Computed values

At the WC level, PtNi3Zn4 [R3] (on the lattice of PtNi3Al4) shows a calculated bandgap of 0.00 eV.